Calculated properties

LAK + Landauer transport predicts that the Σ41 (443)[1-10] symmetric tilt grain boundary in bcc W (remark: the same calculation in r2SCAN missed its lab check) has an ASR (area-specific resistance) of 2.25 fΩ m², an average electron reflection coefficient of 62.3 % and an area-normalized Landauer conductance of 0.2770 ×10¹⁵ S/m². r2SCAN + Landauer transport predicts that the W-terminated WC-type WC(0001) / fcc Cu(111) junction (stacking from bottom to top, 3:4 coincidence cell, strain ≤ 0.1%, close-packed rows rotated by 30° from one crystal to the next) (remark: this method missed its lab check on sharp joins of pure metals; an idealized interface) has an ASR (area-specific resistance) of 18.3 fΩ m², an average electron backscattering probability at the interface for incidence from the lower WC of 78.4 %, an average electron reflection coefficient, incident from the top Cu of 95.7 % and an area-normalized Landauer conductance of 0.04771 ×10¹⁵ S/m². r2SCAN + Landauer transport predicts that the Σ67 (337)[1-10] symmetric tilt grain boundary in rock-salt TiC (remark: this method missed its lab check on pure metals' clean boundaries) has an ASR (area-specific resistance) of 26.3 fΩ m², an average electron reflection coefficient of 89.6 % and an area-normalized Landauer conductance of 0.03401 ×10¹⁵ S/m². r2SCAN + Landauer transport predicts that the asymmetric 43.2° grain boundary (5 -8 4)/(-10 -2 1) (Σ35) in L12 Zr3Al (remark: this method missed its lab check on pure metals' clean boundaries) has an ASR (area-specific resistance) of 3.00 fΩ m², a mean electron reflection probability for incidence from the (5 8̄ 4) grain of 60.0 %, a mean electron reflection probability for incidence from the (1̄0 2̄ 1) grain of 61.0 % and an area-normalized Landauer conductance of 0.2017 ×10¹⁵ S/m². PBEsol with spin–orbit coupling + Landauer transport predicts that the Σ13 (510)[001] symmetric tilt grain boundary in fcc Ir (remark: the same calculation in r2SCAN missed its lab check) has an ASR (area-specific resistance) of 0.581 fΩ m², an average electron reflection coefficient of 52.9 % and an area-normalized Landauer conductance of 0.9114 ×10¹⁵ S/m². r2SCAN + Landauer transport gives the N-terminated rock-salt TiN(111) / Al-terminated θ-CuAl2(110) junction (listed from the bottom up, matched at 19:7 surface cells, strained by up to 1.4%, each crystal's close-packed rows turned from the last one's by 10°) (remark: this method missed its lab check on sharp joins of pure metals; an idealized interface; may not be converged; a layer is distorted or partly rebuilt; a lower structure may exist) an ASR (area-specific resistance) of 3.78 fΩ m², an average electron backscattering probability at the interface for incidence from the lower TiN of 83.9 %, an average reflection probability of electrons arriving from the overlying CuAl₂ of 76.7 % and an area-normalized Landauer conductance of 0.2122 ×10¹⁵ S/m². r2SCAN + Landauer transport gives the (2 3̄ 5)//(1̄ 0 1̄) asymmetric boundary (104°) in MnP-structured NiSi (remark: this method missed its lab check on pure metals' clean boundaries; may depend on the cell's size; may not be converged) an ASR (area-specific resistance) of 1.94 fΩ m², a mean electron reflection probability for incidence from the (2 3̄ 5) grain of 52.0 %, a mean electron reflection probability for incidence from the (1̄ 0 1̄) grain of 55.5 % and an area-normalized Landauer conductance of 0.2775 ×10¹⁵ S/m². r2SCAN + Landauer transport predicts that the Σ83 (735)[11-2] symmetric tilt grain boundary in fcc Au (remark: this method missed its lab check) has an ASR (area-specific resistance) of 0.299 fΩ m², an average electron reflection coefficient of 20.7 % and an area-normalized Landauer conductance of 0.6914 ×10¹⁵ S/m². LAK + Landauer transport predicts that the (33-61) twin boundary in WC-type MoP (remark: the same calculation in r2SCAN missed its lab check on pure metals' clean boundaries) has an ASR (area-specific resistance) of 2.77 fΩ m², an average electron reflection coefficient of 62.0 % and an area-normalized Landauer conductance of 0.2240 ×10¹⁵ S/m². LAK + Landauer transport predicts that Si substituting for Mo at the asymmetric 60° grain boundary (-9 3 4)/(-5 -1 20) in C11b MoSi2 (antisites at 6.63 at./nm² in the lowest-energy distribution found) (remark: the same calculation in r2SCAN missed its lab check on pure metals' clean boundaries; a lower structure may exist; sensitive to the cell, as the crystal has few channels; may not be converged) has an ASR (area-specific resistance) of 38.5 fΩ m², a mean electron reflection probability for incidence from the (9̄ 3 4) grain of 80.0 %, a mean electron reflection probability for incidence from the (5̄ 1̄ 20) grain of 82.5 % and an area-normalized Landauer conductance of 0.02111 ×10¹⁵ S/m². PBEsol + Landauer transport predicts that the asymmetric 52.2° grain boundary (3 -4 0)/(2 -11 10) (Σ75) in bcc Ta (remark: the same calculation in r2SCAN missed its lab check; may depend on the cell's size; may not be converged) has an ASR (area-specific resistance) of 0.747 fΩ m², a mean electron reflection probability for incidence from the (3 4̄ 0) grain of 56.9 %, a mean electron reflection probability for incidence from the (2 1̄1 10) grain of 56.8 % and an area-normalized Landauer conductance of 0.7608 ×10¹⁵ S/m². LAK + Landauer transport predicts that the Σ9 (221)[1-10] symmetric tilt grain boundary in bcc Mo (remark: the same calculation in r2SCAN missed its lab check) has an ASR (area-specific resistance) of 0.943 fΩ m², an average electron reflection coefficient of 52.0 % and an area-normalized Landauer conductance of 0.5518 ×10¹⁵ S/m². r2SCAN + Landauer transport predicts that the antiphase boundary on (1 0 0) with displacement vector 1/3[0 0 1] in C11b WSi2 (remark: this method missed its lab check on pure metals' clean boundaries; sensitive to the cell, as the crystal has few channels) has an ASR (area-specific resistance) of 8.26 fΩ m², an average electron reflection coefficient of 51.7 % and an area-normalized Landauer conductance of 0.06260 ×10¹⁵ S/m². r2SCAN + Landauer transport gives the Σ85 (760)[001] symmetric tilt grain boundary in fcc Cu (remark: this method missed its lab check; a lower structure may exist; may depend on the cell's size) an ASR (area-specific resistance) of 0.0456 fΩ m², an average electron reflection coefficient of 5.07 % and an area-normalized Landauer conductance of 1.113 ×10¹⁵ S/m². r2SCAN + Landauer transport gives the asymmetric 52.2° grain boundary (3 -4 0)/(2 -11 10) (Σ75) in fcc Al (remark: this method missed its lab check) an ASR (area-specific resistance) of 0.428 fΩ m², a mean electron reflection probability for incidence from the (3 4̄ 0) grain of 36.8 %, a mean electron reflection probability for incidence from the (2 1̄1 10) grain of 37.3 % and an area-normalized Landauer conductance of 0.8645 ×10¹⁵ S/m². LAK + Landauer transport predicts that the rock-salt TiN(001) / hcp Ru(0001) junction (stacking from bottom to top, 11:16 coincidence cell, strain ≤ 1.5%, close-packed rows rotated by 4° from one crystal to the next) (remark: the same calculation in r2SCAN missed its lab check on sharp joins of pure metals; an idealized interface; a lower structure may exist) has an ASR (area-specific resistance) of 1.13 fΩ m², an average electron backscattering probability at the interface for incidence from the lower TiN of 52.4 %, an average electron reflection coefficient, incident from the top Ru of 68.5 % and an area-normalized Landauer conductance of 0.5366 ×10¹⁵ S/m². LAK + Landauer transport gives the (5̄ 3̄ 2̄)//(1 3̄ 6) asymmetric boundary (81°) in MnP-structured RhSi (remark: the same calculation in r2SCAN missed its lab check on pure metals' clean boundaries; may not be converged) an ASR (area-specific resistance) of 6.48 fΩ m², a mean electron reflection probability for incidence from the (5̄ 3̄ 2̄) grain of 66.0 %, a mean electron reflection probability for incidence from the (1 3̄ 6) grain of 68.9 % and an area-normalized Landauer conductance of 0.1041 ×10¹⁵ S/m². LAK + Landauer transport gives the hcp Ru(0001) / D022 Al3Hf(112) junction (stacking from bottom to top, 14:3 coincidence cell, strain ≤ 2.9%, close-packed rows rotated by 25° from one crystal to the next) (remark: the same calculation in r2SCAN missed its lab check on sharp joins of pure metals; an idealized interface) an ASR (area-specific resistance) of 2.36 fΩ m², a mean reflection coefficient for electrons arriving from the bottom Ru layer of 84.1 %, an average reflection probability of electrons arriving from the overlying Al₃Hf of 43.1 % and an area-normalized Landauer conductance of 0.2693 ×10¹⁵ S/m². LAK + Landauer transport predicts that the Σ43 (761)[-111] symmetric tilt grain boundary in fcc Rh (remark: the same calculation in r2SCAN missed its lab check; a lower structure may exist; may depend on the cell's size) has an ASR (area-specific resistance) of 0.269 fΩ m², an average electron reflection coefficient of 38.7 % and an area-normalized Landauer conductance of 1.436 ×10¹⁵ S/m². LAK + Landauer transport predicts that the Σ31 (651)[-111] symmetric tilt grain boundary in CsCl-type IrAl (remark: the same calculation in r2SCAN missed its lab check on pure metals' clean boundaries; may not be converged) has an ASR (area-specific resistance) of 7.70 fΩ m², an average electron reflection coefficient of 68.5 % and an area-normalized Landauer conductance of 0.08895 ×10¹⁵ S/m². PBEsol + Landauer transport gives Co substituting for Si at the asymmetric 61.9° grain boundary (1 -5 5)/(-7 -1 1) (Σ17) in fluorite CoSi2 (lowest arrangement found, 7.93 antisite atoms per nm²) (remark: the same calculation in r2SCAN missed its lab check on pure metals' clean boundaries; a lower structure may exist; without spin, though a magnetic state lies lower; may not be converged) an ASR (area-specific resistance) of 3.34 fΩ m², a mean electron reflection probability for incidence from the (1 5̄ 5) grain of 72.9 %, a mean electron reflection probability for incidence from the (7̄ 1̄ 1) grain of 72.7 % and an area-normalized Landauer conductance of 0.2183 ×10¹⁵ S/m². LAK + Landauer transport gives the [11̄0] asymmetric tilt boundary Σ3(221̄)/(001) in BCC Nb (remark: the same calculation in r2SCAN missed its lab check) an ASR (area-specific resistance) of 0.530 fΩ m², a mean electron reflection probability for incidence from the (221̄) grain of 49.1 %, a mean electron reflection probability for incidence from the (001) grain of 50.6 % and an area-normalized Landauer conductance of 0.9402 ×10¹⁵ S/m². PBEsol with spin–orbit coupling + Landauer transport predicts that the Σ13 (31-40)[0001] symmetric tilt grain boundary in hcp Re (remark: the same calculation in r2SCAN missed its lab check) has an ASR (area-specific resistance) of 1.85 fΩ m², an average electron reflection coefficient of 63.9 % and an area-normalized Landauer conductance of 0.3447 ×10¹⁵ S/m². LAK + Landauer transport gives the Σ17 (223)[1-10] symmetric tilt grain boundary in rock-salt ZrN (remark: the same calculation in r2SCAN missed its lab check on pure metals' clean boundaries) an ASR (area-specific resistance) of 3.16 fΩ m², an average electron reflection coefficient of 78.5 % and an area-normalized Landauer conductance of 0.2481 ×10¹⁵ S/m².